DFT results

[r²SCAN] Pt4CuCa [Cmmm]: formation enthalpy = -0.54 eV/atom